Relaxed structures from a DFT study of La on Zr's site next to N on O's site in ZrSiO4 (I41/amd)

They can include metastable forms and reference structures, such as a clean host or a free molecule. Learned potentials proposed many of the starting structures, and made any amorphous part.

A periodic cell (LaNO119Si30Zr29, net moment 2 μB), relaxed in HSE06:
180
Lattice="-9.9233 3.3078 -8.9489 3.3078 9.9233 8.9489 9.9233 -3.3078 -8.9489" pbc="T T T"
O 0.025 1.04 -16.01
N 1.346 3.308 -14.179
O 1.209 -0.032 -13.826
Zr 3.3 -0.016 -13.421
Si -0.186 3.308 -13.264
O -3.356 2.09 -12.988
O 3.313 2.094 -13.02
O -0.066 2.066 -12.273
O -0.064 4.55 -12.274
Si -3.333 3.311 -11.924
Si 3.301 3.305 -11.934
O 2.072 0.006 -11.524
O 4.498 0.003 -11.519
O 2.098 6.6 -11.515
O -2.104 3.31 -10.858
O 2.078 3.306 -10.871
O 4.521 3.3 -10.868
O -4.537 3.318 -10.841
Si 3.28 -0.002 -10.446
Zr -6.626 3.302 -10.438
Zr -0.007 3.308 -10.376
Si 3.315 6.598 -10.446
O 6.563 -1.204 -10.034
O -0.009 1.21 -9.997
O 6.557 1.22 -10.038
O 0.023 5.408 -10.001
O -3.315 1.236 -9.378
O 3.258 1.217 -9.381
O -3.252 5.405 -9.378
O 3.318 5.376 -9.382
O 3.319 7.81 -9.373
Si 6.484 0.009 -8.962
Zr -3.319 3.325 -8.951
Zr 3.316 3.289 -8.953
Zr 3.308 9.891 -8.963
Si 0.044 6.628 -8.947
O -7.826 3.294 -8.541
O -5.4 3.313 -8.522
O -1.214 3.314 -8.52
O 1.217 3.306 -8.52
O 5.402 3.3 -8.533
O 1.18 -0.018 -7.865
O 5.258 0.001 -7.91
O -1.164 6.633 -7.872
O 1.252 6.615 -7.874
O 5.407 6.601 -7.878
O 7.624 0.01 -7.841
Zr 3.242 -0.01 -7.454
Si -6.62 3.304 -7.457
Si 6.618 3.305 -7.459
Zr -3.21 6.627 -7.469
Zr 3.33 6.567 -7.462
Si 0.002 3.31 -7.445
O -3.322 2.125 -7.047
O 3.301 2.075 -7.042
O -3.297 4.547 -7.042
O 3.326 4.493 -7.048
O 3.31 8.582 -7.006
O 6.599 -2.093 -6.373
O -0.004 2.091 -6.383
O 6.598 2.099 -6.375
O -6.6 4.517 -6.379
O 0.009 4.529 -6.383
O 6.626 4.523 -6.39
O 0.017 8.711 -6.39
Zr 6.534 0.003 -5.969
Si -3.313 3.333 -5.97
Si 3.315 3.286 -5.968
Zr -6.43 6.612 -6.008
Zr 0.049 6.624 -5.958
Zr 6.619 6.61 -5.966
Si 3.307 9.806 -5.955
O 2.058 -0.008 -5.535
O 4.483 -0.003 -5.545
O -4.438 6.621 -5.547
O -2.03 6.626 -5.539
O 2.112 6.569 -5.534
O 4.544 6.568 -5.535
O 8.609 -0.001 -5.413
O -4.527 3.328 -4.894
O -2.096 3.32 -4.911
O 2.097 3.298 -4.909
O 4.526 3.297 -4.889
O 8.712 3.348 -4.886
O -2.093 9.921 -4.893
O 2.093 9.876 -4.88
Si 3.276 -0.006 -4.467
Zr 0.001 3.311 -4.49
Zr 6.621 3.309 -4.473
Si -3.234 6.624 -4.463
Si 3.328 6.584 -4.468
Zr -0.003 9.927 -4.474
O -0.007 1.211 -4.053
O 0.015 5.407 -4.05
O 6.628 5.398 -4.056
O -6.607 7.824 -4.069
O 0.022 7.838 -4.066
O 6.606 7.829 -4.052
O 6.572 1.223 -4.042
O -3.311 1.235 -3.393
O 3.29 1.208 -3.397
O -3.274 5.408 -3.402
O 3.316 5.381 -3.387
O 9.908 5.424 -3.405
O -3.289 7.839 -3.401
O 3.327 7.807 -3.403
Zr -3.316 3.317 -2.993
Zr 3.316 3.297 -2.989
Zr 9.928 3.347 -2.971
Si 0.011 6.629 -2.984
Si 6.618 6.611 -2.982
Zr -3.305 9.925 -2.984
Zr 3.294 9.885 -2.968
O -1.229 3.31 -2.625
O 1.228 3.305 -2.623
O 5.416 3.317 -2.557
O 7.847 3.314 -2.575
O -5.398 9.912 -2.576
O -1.221 9.922 -2.566
O 1.209 9.929 -2.562
O 1.217 -0.048 -1.927
O 5.403 6.601 -1.908
O 7.833 6.626 -1.91
O -1.217 6.666 -1.926
O 1.232 6.66 -1.92
Si -0.002 3.308 -1.57
Si 6.641 3.316 -1.497
Zr -3.299 6.62 -1.492
Zr 3.312 6.6 -1.489
Zr 9.923 6.634 -1.491
Si -0.008 9.936 -1.493
O 3.349 2.088 -1.075
O 3.345 4.514 -1.071
O 9.944 4.533 -1.075
O -3.313 8.707 -1.074
O 3.297 8.701 -1.073
O -3.305 11.135 -1.076
O -0.005 2.02 -0.598
O -0.004 4.595 -0.597
O 6.672 4.533 -0.428
O -0.006 8.727 -0.418
O 6.568 8.701 -0.433
Si 3.423 3.301 -0.003
Zr 0.008 6.646 -0.013
Zr 6.62 6.619 -0.003
Si -3.306 9.922 -0.003
Si 3.281 9.912 0.006
O -2.093 6.615 0.411
O 2.104 6.621 0.408
O 4.53 6.606 0.422
O 8.71 6.628 0.42
O 11.138 6.623 0.413
O 4.672 3.307 1.035
O 2.3 3.3 1.144
O -2.095 9.937 1.07
O 2.07 9.926 1.077
La -0.023 3.307 1.441
Si 3.311 6.613 1.489
Si 9.927 6.623 1.492
Zr -0.013 9.971 1.487
O 6.637 5.4 1.91
O 0.038 5.574 1.888
O 6.601 7.827 1.909
O -0.006 7.955 1.943
O 3.33 5.401 2.57
O 3.294 7.827 2.563
O -3.324 12.014 2.567
Si 6.618 6.614 2.982
Si 0.005 6.731 2.993
Zr 3.28 9.922 2.99
O -1.228 9.973 3.411
O 1.207 9.966 3.413
O 5.401 6.611 4.053
O 1.214 6.652 4.075
Zr 3.313 6.626 4.473
Si -0.011 9.953 4.477
O 3.294 8.704 4.882
O 6.609 8.701 5.548
Si 3.3 9.915 5.963
O 2.078 9.88 7.025

A periodic cell (LaNO119Si30Zr29, charge -1, net moment 1 μB), relaxed in HSE06:
180
Lattice="-9.9233 3.3078 -8.9489 3.3078 9.9233 8.9489 9.9233 -3.3078 -8.9489" pbc="T T T"
O 0.007 1.031 -16.021
N 1.334 3.361 -14.274
O 1.208 -0.026 -13.826
Zr 3.304 0.002 -13.417
Si -0.069 3.298 -13.324
O -3.375 2.08 -12.976
O 3.424 2.059 -12.975
O -0.078 2.071 -12.265
O -0.041 4.536 -12.282
Si -3.33 3.31 -11.924
Si 3.316 3.292 -11.937
O 2.078 0.007 -11.522
O 4.511 -0.031 -11.503
O 2.097 6.604 -11.517
O -2.112 3.313 -10.851
O 2.088 3.29 -10.874
O -4.538 3.318 -10.841
O 4.521 3.318 -10.844
Si 3.285 -0.009 -10.443
Zr -6.623 3.304 -10.442
Zr -0.009 3.303 -10.412
Si 3.312 6.604 -10.446
O 6.581 -1.21 -10.029
O -0.008 1.209 -9.995
O 6.565 1.217 -10.035
O 0.015 5.404 -10.004
O -3.318 1.237 -9.381
O 3.266 1.212 -9.381
O -3.257 5.405 -9.38
O 3.309 5.382 -9.381
O 3.313 7.814 -9.372
Si 6.496 0.004 -8.957
Zr -3.315 3.329 -8.953
Zr 3.31 3.29 -8.96
Si 0.028 6.623 -8.948
O -7.825 3.296 -8.545
O -5.401 3.316 -8.521
O -1.216 3.31 -8.524
O 1.217 3.306 -8.528
O 5.396 3.297 -8.524
O 1.184 -0.017 -7.865
O 5.259 -0.007 -7.919
O -1.179 6.628 -7.87
O 1.239 6.613 -7.876
O 5.403 6.601 -7.879
O 7.631 0.011 -7.832
Zr 3.255 -0.01 -7.453
Si -6.622 3.305 -7.456
Si 0.002 3.308 -7.455
Si 6.617 3.307 -7.457
Zr -3.244 6.627 -7.455
Zr 3.321 6.57 -7.464
O -3.318 2.124 -7.048
O 3.298 2.075 -7.042
O -3.298 4.543 -7.039
O 3.32 4.496 -7.05
O 3.314 8.577 -6.998
O 6.597 -2.1 -6.372
O 0 2.091 -6.387
O 6.605 2.102 -6.372
O -6.608 4.511 -6.373
O 0.006 4.525 -6.387
O 6.627 4.526 -6.388
O 0.011 8.707 -6.393
Zr 6.575 -0.001 -5.956
Si -3.311 3.33 -5.968
Si 3.314 3.288 -5.972
Zr -6.541 6.61 -5.979
Zr 0.03 6.62 -5.961
Zr 6.616 6.616 -5.964
Si 3.306 9.81 -5.956
O -4.47 6.627 -5.553
O 2.066 -0.01 -5.535
O 4.494 -0.005 -5.549
O -2.051 6.623 -5.532
O 2.101 6.572 -5.537
O 4.538 6.567 -5.537
O 8.594 -0.036 -5.371
O -4.521 3.31 -4.89
O -2.092 3.318 -4.909
O 2.097 3.3 -4.911
O 4.526 3.301 -4.893
O 8.712 3.349 -4.885
O -2.095 9.915 -4.892
O 2.09 9.874 -4.882
Si 3.288 -0.008 -4.472
Zr 0.002 3.308 -4.489
Zr 6.623 3.307 -4.472
Si -3.273 6.622 -4.469
Si 3.32 6.592 -4.472
Zr -0.003 9.927 -4.474
O -0.003 1.208 -4.055
O 0.009 5.405 -4.054
O 6.629 5.4 -4.056
O 0.012 7.837 -4.071
O 6.603 7.83 -4.055
O 6.565 1.225 -4.037
O -6.583 7.829 -4.049
O -3.306 1.23 -3.39
O 3.294 1.208 -3.405
O -3.29 5.407 -3.4
O 3.31 5.385 -3.394
O 9.909 5.417 -3.408
O -3.305 7.837 -3.399
O 3.324 7.814 -3.406
Zr -3.314 3.314 -2.987
Zr 3.316 3.299 -2.993
Zr 9.929 3.32 -2.977
Si 0.005 6.628 -2.989
Si 6.617 6.615 -2.984
Zr -3.309 9.922 -2.984
Zr 3.297 9.913 -2.971
O -1.225 3.309 -2.621
O 1.228 3.305 -2.622
O 5.418 3.322 -2.562
O 7.846 3.31 -2.575
O -5.398 9.922 -2.57
O -1.225 9.915 -2.564
O 1.205 9.926 -2.563
O 1.221 -0.049 -1.932
O 5.402 6.602 -1.913
O 7.832 6.628 -1.912
O -1.222 6.667 -1.932
O 1.229 6.664 -1.929
Si 0.002 3.308 -1.559
Si 6.641 3.316 -1.496
Zr -3.308 6.619 -1.492
Zr 3.309 6.606 -1.497
Zr 9.924 6.626 -1.494
Si -0.01 9.935 -1.494
O 3.363 2.089 -1.096
O 3.352 4.516 -1.087
O 9.934 4.527 -1.076
O -3.316 8.709 -1.074
O 3.299 8.703 -1.074
O -3.304 11.137 -1.075
O 0.001 2.017 -0.595
O 0.001 4.603 -0.6
O 6.672 4.537 -0.432
O -0.007 8.729 -0.417
O 6.56 8.696 -0.428
Si 3.434 3.299 -0.018
Zr 0 6.644 -0.019
Zr 6.617 6.617 -0.004
Si -3.308 9.923 -0.002
Si 3.285 9.912 0.006
Zr -6.616 13.214 -0.013
O -2.103 6.629 0.403
O 2.101 6.623 0.404
O 4.528 6.61 0.415
O 8.707 6.628 0.419
O 11.133 6.611 0.41
O 4.675 3.308 1.017
O 2.298 3.282 1.102
O -2.097 9.938 1.071
O 2.073 9.928 1.076
La 0.003 3.329 1.49
Si 3.31 6.616 1.486
Si 9.924 6.619 1.49
Zr -0.011 9.976 1.486
O 6.635 5.405 1.908
O -0.008 5.611 1.858
O 6.601 7.827 1.911
O -0.001 7.977 1.957
O 3.338 5.411 2.567
O 3.294 7.833 2.556
O -3.324 12.01 2.561
Si 6.616 6.615 2.983
Si 0.001 6.739 2.99
Zr 3.285 9.92 2.989
O -1.228 9.978 3.414
O 1.211 9.974 3.415
O 5.401 6.619 4.055
O 1.214 6.656 4.066
Zr 3.309 6.609 4.468
Si -0.009 9.949 4.478
O 3.296 8.7 4.878
O 6.616 8.7 5.547
Si 3.303 9.91 5.96
O 2.08 9.878 7.021

A periodic cell (LaNO119Si30Zr29, charge -2), relaxed in HSE06:
180
Lattice="-9.9233 3.3078 -8.9489 3.3078 9.9233 8.9489 9.9233 -3.3078 -8.9489" pbc="T T T"
O -0.037 1.001 -16.047
N 1.327 3.311 -14.332
O 1.207 -0.036 -13.832
Zr 3.302 0.018 -13.424
Si 0.005 3.309 -13.36
O -3.376 2.078 -12.974
O 3.406 2.057 -12.941
O -0.052 2.085 -12.265
O -0.052 4.532 -12.264
Zr -0.007 0.01 -11.925
Si -3.328 3.309 -11.924
Si 3.325 3.306 -11.923
O 2.078 0 -11.521
O 4.515 -0.032 -11.498
O 2.096 6.609 -11.51
O 2.095 3.308 -10.86
O -4.538 3.316 -10.842
O -2.116 3.301 -10.847
O 4.525 3.299 -10.821
Si 3.285 -0.01 -10.444
Zr -6.621 3.308 -10.444
Zr -0.01 3.309 -10.43
Si 3.313 6.609 -10.444
O 6.59 -1.212 -10.029
O -0.005 1.212 -9.997
O 6.577 1.215 -10.032
O 0.006 5.405 -9.995
O -3.321 1.233 -9.379
O 3.26 1.21 -9.38
O -3.235 5.398 -9.391
O 3.315 5.384 -9.381
O 3.307 7.815 -9.365
Si 6.508 0.001 -8.953
Zr -3.313 3.332 -8.954
Zr 3.308 3.289 -8.958
Si 0.013 6.626 -8.941
O -7.825 3.298 -8.545
O -5.401 3.316 -8.527
O -1.218 3.304 -8.524
O 1.218 3.307 -8.524
O 5.396 3.297 -8.515
O 1.188 -0.012 -7.866
O 5.261 -0.005 -7.932
O -1.189 6.631 -7.858
O 1.23 6.613 -7.875
O 5.402 6.598 -7.88
O 7.639 0.008 -7.827
Zr 3.265 -0.011 -7.454
Si -6.619 3.305 -7.457
Si 0 3.307 -7.457
Si 6.62 3.309 -7.455
Zr 3.314 6.569 -7.464
Zr -3.279 6.626 -7.439
O -3.32 2.118 -7.045
O 3.301 2.074 -7.04
O -3.294 4.533 -7.042
O 3.318 4.496 -7.048
O 3.319 8.562 -6.985
O 6.604 -2.101 -6.373
O 0 2.091 -6.386
O 6.608 2.105 -6.369
O -6.596 4.494 -6.366
O 0.002 4.523 -6.387
O 6.63 4.528 -6.386
O 0.01 8.708 -6.393
Si -3.313 3.326 -5.967
Si 3.315 3.288 -5.971
Zr 0.011 6.62 -5.962
Zr 6.615 6.618 -5.963
Si 3.304 9.807 -5.958
Zr 6.61 0.003 -5.948
Zr -6.716 6.614 -5.933
O 4.506 -0.007 -5.553
O -4.493 6.62 -5.565
O 2.073 -0.012 -5.536
O -2.06 6.623 -5.517
O 2.093 6.572 -5.539
O 4.535 6.564 -5.538
O 8.587 -0.001 -5.339
O -4.52 3.303 -4.886
O -2.093 3.317 -4.908
O 2.096 3.299 -4.913
O 4.527 3.305 -4.894
O 8.712 3.346 -4.886
O -2.092 9.914 -4.893
O 2.089 9.879 -4.88
Si 3.3 -0.01 -4.477
Zr 0 3.307 -4.487
Zr 6.627 3.307 -4.468
Si -3.31 6.621 -4.479
Si 3.313 6.599 -4.476
Zr -0.002 9.929 -4.474
O 0 1.207 -4.055
O 0.005 5.405 -4.054
O 6.629 5.404 -4.055
O 0.011 7.838 -4.072
O 6.602 7.835 -4.06
O 6.553 1.231 -4.026
O -6.514 7.865 -3.99
O -3.303 1.228 -3.391
O 3.298 1.208 -3.413
O -3.304 5.407 -3.398
O 3.306 5.39 -3.403
O 9.907 5.415 -3.407
O -3.321 7.834 -3.397
O 3.32 7.819 -3.409
Zr -3.314 3.316 -2.985
Zr 3.316 3.302 -2.997
Zr 9.93 3.299 -2.977
Si 0.002 6.629 -2.991
Si 6.617 6.622 -2.987
Zr -3.312 9.92 -2.983
O -1.223 3.309 -2.62
O 1.226 3.305 -2.625
O 5.421 3.327 -2.559
O 7.846 3.313 -2.582
O -5.39 9.95 -2.557
O -1.225 9.911 -2.563
O 1.206 9.928 -2.562
O 1.224 -0.055 -1.938
O 5.401 6.607 -1.917
O 7.832 6.638 -1.916
O -1.225 6.666 -1.935
O 1.228 6.665 -1.935
Si 0.004 3.307 -1.553
Si 6.646 3.318 -1.493
Zr -3.31 6.617 -1.493
Zr 3.307 6.61 -1.503
Zr 9.923 6.621 -1.498
Si -0.009 9.933 -1.493
O 3.359 2.091 -1.117
O 3.351 4.522 -1.114
O 9.923 4.526 -1.074
O -3.317 8.709 -1.074
O 3.301 8.707 -1.075
O -3.299 11.137 -1.072
O 0.005 2.009 -0.602
O 0.004 4.605 -0.602
O 6.695 4.546 -0.443
O -0.005 8.725 -0.418
O 6.559 8.694 -0.429
Si 3.449 3.306 -0.039
Zr 0 6.632 -0.019
Zr 6.615 6.612 -0.004
Si -3.308 9.923 -0.002
Si 3.289 9.915 0.005
O -2.105 6.635 0.401
O 2.102 6.623 0.4
O 4.526 6.607 0.413
O 8.704 6.635 0.42
O 11.125 6.597 0.4
O 4.714 3.314 0.937
O 2.304 3.299 1.058
O -2.096 9.933 1.071
O 2.075 9.932 1.074
La 0.033 3.308 1.529
Si 3.309 6.616 1.487
Si 9.923 6.62 1.488
Zr -0.01 9.972 1.486
O -0.02 5.616 1.849
O 6.635 5.411 1.907
O 6.602 7.83 1.912
O 0.005 7.98 1.964
O 3.297 7.844 2.545
O 3.332 5.427 2.578
O -3.321 12 2.551
Si 6.617 6.617 2.984
Si 0.003 6.733 2.989
Zr 3.289 9.917 2.988
O -1.227 9.976 3.414
O 1.213 9.975 3.415
O 5.406 6.633 4.059
O 1.214 6.659 4.069
Zr 3.31 6.594 4.468
Si -0.007 9.946 4.478
O 3.297 8.699 4.873
O 6.627 8.701 5.547
Si 3.305 9.905 5.956
O 2.08 9.873 7.015
Zr 3.303 9.907 8.931

A periodic cell (LaNO119Si30Zr29, net moment 2 μB), relaxed in DD-r2SCAN (25.7% exact exchange):
180
Lattice="-9.8774 3.2925 -8.9279 3.2925 9.8774 8.9279 9.8774 -3.2925 -8.9279" pbc="T T T"
O 0.022 1.034 -15.965
N 1.329 3.292 -14.145
O 1.201 -0.031 -13.797
Zr 3.281 -0.015 -13.389
Si -0.2 3.292 -13.231
O -3.347 2.079 -12.952
O 3.298 2.084 -12.985
O -0.073 2.055 -12.25
O -0.071 4.529 -12.251
Si -3.323 3.296 -11.895
Si 3.286 3.289 -11.907
O 2.058 0.006 -11.491
O 4.475 0.002 -11.485
O 2.084 6.567 -11.482
O 2.064 3.29 -10.853
O -4.522 3.303 -10.819
O -2.097 3.294 -10.839
O 4.499 3.283 -10.845
Si 3.261 -0.003 -10.421
Zr -6.6 3.286 -10.413
Zr -0.01 3.292 -10.352
Si 3.297 6.567 -10.42
O 6.527 -1.2 -10.006
O -0.013 1.205 -9.969
O 6.521 1.215 -10.01
O 0.021 5.381 -9.972
O -3.304 1.231 -9.361
O 3.237 1.211 -9.363
O 3.3 5.348 -9.364
O -3.239 5.379 -9.361
O 3.3 7.773 -9.355
Si 6.448 0.008 -8.942
Zr -3.307 3.31 -8.93
Zr 3.297 3.273 -8.932
Si 0.042 6.597 -8.927
Zr 3.289 9.844 -8.941
O -7.795 3.278 -8.516
O -5.378 3.298 -8.496
O -1.213 3.298 -8.495
O 1.209 3.29 -8.496
O 5.373 3.284 -8.507
O 1.169 -0.019 -7.851
O 5.226 0.001 -7.897
O -1.161 6.601 -7.858
O 1.245 6.584 -7.86
O 5.378 6.571 -7.864
O 7.582 0.01 -7.828
Zr -3.196 6.596 -7.451
Zr 3.22 -0.011 -7.436
Si -6.594 3.288 -7.439
Si -0.001 3.294 -7.428
Si 6.585 3.29 -7.441
Zr 3.312 6.534 -7.444
O -3.31 2.114 -7.026
O 3.281 2.063 -7.02
O -3.285 4.527 -7.02
O 3.307 4.471 -7.027
O 3.291 8.541 -6.983
O 6.564 -2.084 -6.362
O -0.007 2.08 -6.374
O 6.563 2.088 -6.364
O -6.574 4.497 -6.368
O 0.006 4.508 -6.373
O 6.592 4.503 -6.379
O 0.014 8.669 -6.38
Zr 6.496 0.003 -5.956
Si -3.301 3.318 -5.956
Si 3.296 3.269 -5.954
Zr -6.4 6.581 -5.995
Zr 6.585 6.58 -5.952
Zr 0.047 6.592 -5.944
Si 3.288 9.759 -5.94
O 2.042 -0.009 -5.516
O 4.456 -0.004 -5.528
O 2.099 6.536 -5.516
O 4.521 6.536 -5.517
O -4.419 6.59 -5.531
O -2.021 6.595 -5.52
O 8.557 -0.001 -5.397
O -4.511 3.312 -4.887
O -2.088 3.304 -4.904
O 2.083 3.282 -4.902
O 4.502 3.281 -4.882
O 8.667 3.332 -4.879
O 2.078 9.829 -4.873
O -2.086 9.874 -4.886
Si 3.255 -0.007 -4.456
Zr -0.002 3.294 -4.48
Zr 6.586 3.293 -4.462
Si -3.221 6.593 -4.452
Si 3.31 6.552 -4.457
Zr -0.007 9.88 -4.462
O -6.575 7.788 -4.055
O 0.019 7.803 -4.052
O -0.012 1.206 -4.038
O 6.535 1.218 -4.026
O 0.012 5.38 -4.035
O 6.594 5.372 -4.041
O 6.571 7.794 -4.036
O -3.299 1.23 -3.39
O 3.27 1.202 -3.394
O -3.261 5.382 -3.399
O 3.297 5.354 -3.383
O 9.858 5.397 -3.402
O -3.277 7.803 -3.398
O 3.309 7.771 -3.4
Zr -3.305 3.302 -2.985
Zr 3.297 3.28 -2.981
Zr 9.879 3.331 -2.963
Si 0.008 6.598 -2.977
Si 6.583 6.581 -2.974
Zr 3.275 9.838 -2.961
Zr -3.293 9.879 -2.976
O -1.229 3.295 -2.614
O 1.22 3.288 -2.612
O 7.809 3.298 -2.563
O -5.375 9.867 -2.563
O -1.22 9.875 -2.554
O 5.386 3.301 -2.545
O 1.2 9.883 -2.55
O 1.208 -0.05 -1.927
O -1.215 6.636 -1.927
O 1.224 6.63 -1.92
O 5.374 6.569 -1.909
O 7.794 6.595 -1.91
Si -0.006 3.292 -1.567
Si 6.608 3.3 -1.493
Zr -3.287 6.588 -1.488
Zr 3.294 6.569 -1.485
Zr 9.874 6.603 -1.487
Si -0.012 9.89 -1.489
O 3.33 2.076 -1.067
O 3.327 4.494 -1.063
O 9.895 4.513 -1.067
O -3.301 8.665 -1.066
O 3.278 8.659 -1.065
O -3.293 11.084 -1.068
O -0.008 2.008 -0.602
O -0.007 4.575 -0.602
O 6.639 4.512 -0.431
O -0.01 8.686 -0.421
O 6.532 8.659 -0.437
Si 3.404 3.285 -0.003
Zr 0.005 6.616 -0.012
Zr 6.586 6.588 -0.003
Si -3.294 9.875 -0.003
Si 3.261 9.866 0.006
O -2.085 6.583 0.416
O 2.089 6.59 0.413
O 4.506 6.574 0.427
O 8.665 6.596 0.425
O 11.084 6.593 0.418
O 4.649 3.291 1.027
O 2.287 3.284 1.137
O -2.088 9.891 1.063
O 2.054 9.88 1.069
La -0.028 3.291 1.437
Si 3.291 6.582 1.486
Si 9.877 6.592 1.489
Zr -0.017 9.926 1.484
O 6.603 5.373 1.911
O 0.037 5.548 1.891
O 6.566 7.791 1.911
O -0.009 7.919 1.945
O 3.31 5.373 2.559
O 3.274 7.791 2.552
O -3.312 11.957 2.557
Si 6.584 6.583 2.975
Si 0.001 6.7 2.988
Zr 3.259 9.875 2.984
O -1.227 9.928 3.409
O 1.198 9.92 3.41
O 5.372 6.58 4.038
O 1.206 6.62 4.063
Zr 3.294 6.592 4.463
Si -0.015 9.908 4.467
O 3.274 8.661 4.876
O 6.574 8.659 5.531
Si 3.28 9.868 5.95
O 2.063 9.832 7.004

A periodic cell (LaNO119Si30Zr29, charge -1, net moment 1 μB), relaxed in DD-r2SCAN (25.7% exact exchange):
180
Lattice="-9.8774 3.2925 -8.9279 3.2925 9.8774 8.9279 9.8774 -3.2925 -8.9279" pbc="T T T"
O 0.004 1.025 -15.976
N 1.325 3.351 -14.236
O 1.202 -0.027 -13.797
Zr 3.287 0.002 -13.385
Si -0.074 3.283 -13.291
O 3.41 2.049 -12.938
O -3.362 2.07 -12.94
O -0.042 4.514 -12.254
O -0.082 2.061 -12.238
Si -3.317 3.294 -11.895
Si 3.301 3.276 -11.907
O 2.066 0.007 -11.489
O 4.49 -0.032 -11.469
O 2.084 6.573 -11.483
O 2.076 3.272 -10.853
O -4.52 3.304 -10.819
O -2.103 3.298 -10.829
O 4.501 3.303 -10.822
Si 3.268 -0.009 -10.418
Zr -6.594 3.288 -10.416
Zr -0.011 3.288 -10.386
Si 3.295 6.572 -10.42
O 6.549 -1.206 -10
O -0.009 1.205 -9.965
O 6.532 1.212 -10.005
O 0.014 5.377 -9.974
O -3.305 1.233 -9.362
O 3.25 1.207 -9.362
O -3.243 5.379 -9.361
O 3.292 5.354 -9.363
O 3.297 7.777 -9.353
Si 6.465 0.003 -8.935
Zr -3.302 3.314 -8.931
Zr 3.293 3.273 -8.937
Si 0.027 6.592 -8.926
Zr 3.29 9.858 -8.938
O -7.791 3.28 -8.518
O -5.376 3.3 -8.495
O -1.213 3.295 -8.497
O 1.211 3.29 -8.501
O 5.369 3.281 -8.497
O 5.233 -0.008 -7.904
O -1.174 6.597 -7.854
O 1.233 6.582 -7.861
O 5.376 6.569 -7.864
O 1.177 -0.017 -7.85
O 7.594 0.011 -7.818
Zr 3.236 -0.011 -7.434
Si -6.593 3.289 -7.437
Si 0 3.292 -7.436
Si 6.586 3.291 -7.439
Zr 3.305 6.538 -7.446
Zr -3.228 6.597 -7.436
O -3.304 2.114 -7.025
O 3.282 2.063 -7.019
O -3.285 4.523 -7.016
O 3.303 4.474 -7.026
O 3.298 8.536 -6.975
O 6.565 -2.09 -6.36
O -0.002 2.08 -6.375
O 6.573 2.09 -6.361
O -6.576 4.489 -6.361
O 0.005 4.505 -6.376
O 6.596 4.506 -6.377
O 0.009 8.665 -6.382
Si -3.297 3.315 -5.952
Si 3.297 3.272 -5.956
Zr -6.51 6.579 -5.966
Zr 6.541 -0.001 -5.943
Zr 0.029 6.589 -5.946
Zr 6.585 6.584 -5.949
Si 3.289 9.763 -5.94
O 2.053 -0.011 -5.516
O 4.472 -0.005 -5.53
O 2.09 6.541 -5.518
O 4.517 6.534 -5.518
O -4.45 6.597 -5.534
O -2.041 6.592 -5.513
O 8.551 -0.038 -5.352
O -4.503 3.293 -4.882
O -2.083 3.303 -4.902
O 2.084 3.283 -4.903
O 4.505 3.285 -4.886
O 8.669 3.333 -4.876
O 2.077 9.826 -4.873
O -2.085 9.869 -4.884
Si 3.271 -0.009 -4.46
Zr 0 3.292 -4.476
Zr 6.591 3.291 -4.46
Si -3.258 6.591 -4.457
Si 3.304 6.561 -4.46
Zr -0.004 9.881 -4.462
O 0.012 7.801 -4.056
O -0.005 1.203 -4.038
O 6.532 1.22 -4.021
O 0.008 5.379 -4.037
O 6.598 5.373 -4.04
O -6.557 7.792 -4.035
O 6.57 7.794 -4.039
O -3.292 1.225 -3.385
O 3.277 1.203 -3.401
O -3.276 5.38 -3.396
O 3.293 5.358 -3.389
O 9.861 5.391 -3.404
O -3.291 7.801 -3.395
O 3.309 7.778 -3.402
Zr -3.301 3.299 -2.979
Zr 3.3 3.283 -2.984
Zr 9.882 3.304 -2.969
Si 0.004 6.598 -2.98
Si 6.585 6.584 -2.976
Zr -3.295 9.876 -2.975
Zr 3.28 9.866 -2.963
O -1.222 3.294 -2.609
O 1.222 3.288 -2.609
O 7.81 3.294 -2.563
O -5.373 9.875 -2.558
O -1.222 9.868 -2.551
O 5.391 3.307 -2.549
O 1.199 9.879 -2.55
O 1.215 -0.051 -1.931
O -1.219 6.637 -1.931
O 1.223 6.634 -1.928
O 5.375 6.57 -1.912
O 7.796 6.598 -1.911
Si 0 3.292 -1.554
Si 6.609 3.301 -1.491
Zr -3.293 6.588 -1.487
Zr 3.293 6.575 -1.491
Zr 9.877 6.595 -1.489
Si -0.012 9.89 -1.489
O 3.348 2.077 -1.088
O 3.335 4.496 -1.077
O 9.887 4.507 -1.067
O -3.302 8.667 -1.065
O 3.282 8.661 -1.065
O -3.291 11.086 -1.066
O -0.001 2.006 -0.597
O 0 4.582 -0.602
O 6.641 4.516 -0.434
O -0.008 8.689 -0.419
O 6.527 8.655 -0.431
Si 3.418 3.283 -0.017
Zr -0.002 6.615 -0.017
Zr 6.585 6.586 -0.002
Si -3.294 9.877 -0.001
Si 3.268 9.866 0.008
O -2.094 6.6 0.407
O 2.089 6.591 0.41
O 4.507 6.58 0.42
O 8.665 6.597 0.424
O 11.081 6.58 0.415
O 4.652 3.292 1.012
O 2.287 3.264 1.096
O -2.087 9.892 1.065
O 2.06 9.882 1.07
La 0.002 3.314 1.49
Si 3.294 6.585 1.483
Si 9.877 6.588 1.488
Zr -0.013 9.931 1.484
O 6.603 5.378 1.91
O -0.013 5.587 1.858
O 6.569 7.792 1.914
O -0.002 7.942 1.959
O 3.277 7.798 2.546
O 3.326 5.384 2.557
O -3.311 11.953 2.551
Si 6.584 6.584 2.978
Si -0.001 6.708 2.984
Zr 3.267 9.874 2.984
O -1.225 9.933 3.412
O 1.204 9.928 3.413
O 5.374 6.588 4.042
O 1.209 6.625 4.053
Zr 3.293 6.577 4.459
Si -0.01 9.903 4.469
O 3.279 8.658 4.873
O 6.584 8.659 5.531
Si 3.286 9.863 5.948
O 2.068 9.83 7.001
